Formula  Space group  Case  Theory  Remark  Result
tetragonal cesium sodium scandium chloride Cs₂NaScCl₆  P4/mmm  P4/mmm-ordered, unlike-pair fraction 67%  r²SCAN  -  theoretical band gap 3.54 eV
Ag2ZnSiSe2Te2  C2  -  GGA-PBEsol  -  lowest optical phonon at the zone centre (negative if imaginary) 35.92 cm⁻¹
tetragonal intermetallic CrCo₄Ga₃  P4/mmm  under 12 GPa pressure  HISS  -  density of states within about 0.2 eV of the Fermi level 0.320 states/eV per atom; spin polarisation near the Fermi level -26.03 %; largest spin moment on one atom 2.210 μB
orthorhombic niobium vanadium germanide NbV₂Ge₆  C222  biaxial ε∥ = -2.25%, (010) plane  GGA-PBEsol  -  density of states within about 0.2 eV of the Fermi level 0.532 states/eV per atom; energy relative to the unstrained cell 18.72 meV/atom; mean in-plane stress, positive in tension -9.200 GPa
tetragonal SnSi₅C₆  P4̄m2  -  r²SCAN  -  elastic constant C33 369.5 GPa; elastic constant C44 214.7 GPa; Poisson's ratio (Hill average) 0.175; Vickers hardness (empirical estimate) 26.21 GPa; longitudinal speed of sound in a polycrystal 10.36 km/s; transverse speed of sound in a polycrystal 6.504 km/s
monoclinic zirconium niobium vanadium nitride ZrNb₂VN₄  P2/m  ferromagnetic (001) sheets with alternating magnetization  HSE  -  largest spin moment on one atom 2.217 μB
In2GeS5  P1  -  GGA-PBEsol  -  hole mass (harmonic mean over directions) 0.622 m_e
CaLi4P2  R-3m  -  GGA-PBEsol  -  formation energy -0.86 eV/atom
monoclinic H₈NC₃Cl  P2₁/c  -  r2SCAN+D3(BJ)-ATM  -  lowest optical phonon at the zone centre (negative if imaginary) 31.98 cm⁻¹; mean electronic relative permittivity 2.490; long-wavelength refractive index (mean over directions) 1.578
tetragonal AgBGeSe₄  I4̄  -  MACE-MPA-0+D3(BJ) (machine-learned potential)  -  volume 22.7 Å³/atom
C12H10CuN12  P-1  +1.5% biaxial strain in the (001) plane  r2SCAN+D3(BJ)  doubtful  hole mass (harmonic mean over directions) 2.813 m_e
tetragonal barium niobium oxide BaNb₄O₆  P4/mmm  -  r2SCAN+rVV10  doubtful: it includes the strain energy of another functional's geometry  formation energy -2.77 eV/atom
tetragonal MgTl₂Cl₂I₂  I4/mmm  under 1.5 GPa pressure  GGA-PBEsol  -  volume 28.8 Å³/atom
rhombohedral yttrium scandium gallium oxide Y₂ScGaO₆  R3̄  keeping the Y₂ScAlO₆ lattice  GW (G₀W₀@HSE06)  -  onset of strong absorption (10 per μm) 7.536 eV; reflectance at 589 nm 10.53 %; refractive index at 589 nm 1.961; extinction coefficient at 589 nm 0.000; refractive index at 193 nm 2.329; extinction coefficient at 193 nm 0.000
Pt2Ni2GeSi  P4mm  -  LDA  -  density of states within about 0.2 eV of the Fermi level 0.130 states/eV per atom
rhombohedral indium gallium zinc oxide InGaZnO₄  R3m  biaxial ε∥ = -3%, (112̄0) plane  GAM  doubtful  hole mass (harmonic mean over directions) 1.263 m_e
hexagonal Dy₂O₃  -  -  GGA-PBEsol  -  net magnetic moment 2.00 μB/atom
hexagonal intermetallic Mg₂LaSmCu₄  P6̄m2  uniaxial strain ε = -0.5% along [0001]  HSE  -  net magnetic moment 0.77 μB/atom
ZrSnPt3Se10  P3m1  +1.6% biaxial strain in the (0001) plane  vdW-DF-C09  -  density of states within about 0.4 eV of the Fermi level 0.218 states/eV per atom
monoclinic SnHgSTe  P2/m  -  r²SCAN  -  density 7.573 g/cm³; mean distance to the nearest neighbour 2.902 Å; lattice constant a 7.250 Å; lattice constant b 4.222 Å; lattice constant c 7.287 Å; β of the conventional cell 109.7 °
tetragonal intermetallic Y₂Zn₂In  P4/mbm  -  PET-OMAD-S (machine-learned potential)  without LO-TO splitting  highest zone-center phonon frequency 210 cm-1
monoclinic intermetallic LaAg₂Zn  C2/c  -  HSE  doubtful: it includes the strain energy of another functional's geometry  formation energy -0.26 eV/atom
monoclinic rubidium potassium copper phosphide RbKCuP  P2₁/m  -  r²SCAN  doubtful  hole mass (harmonic mean over directions) 2.296 m_e
tetragonal HfSiSe  P4/nmm  -  PET-MAD-S 1.6 (machine-learned potential)  -  elastic constant C44 75.03 GPa; Poisson's ratio (Hill average) 0.209; longitudinal speed of sound in a polycrystal 4.374 km/s; transverse speed of sound in a polycrystal 2.652 km/s; elastic Debye temperature 330.2 K